Computed values

compound; symmetry; method; harmonic average of the effective mass of holes over crystal directions [m_e]
PbSrH2O2ClBr; P3m1; r²SCAN; 1.852
Sc2S2Te; Immm; r²SCAN; 0.292